Within HSE06, Mg on the Si site neighboring a vacant N site in β-Si$_3$N$_4$ (charge -2, spin 1/2, on the N site with 3 Si at a mean 1.73 Å, about Cs symmetry, nucleus: N with 2 Si at 1.66 Å and 1 Mg at 2.00 Å, 3.05 Å from the atom with the most spin) is found to have a principal component of A(¹⁴N) with the smallest absolute value of 6.02 MHz, a ¹⁴N A-tensor eigenvalue of intermediate magnitude of 6.08 MHz, an A(¹⁴N) principal value (largest in magnitude) of 8.25 MHz and a core-polarization contribution to the ¹⁴N isotropic hyperfine coupling constant of -0.48 MHz.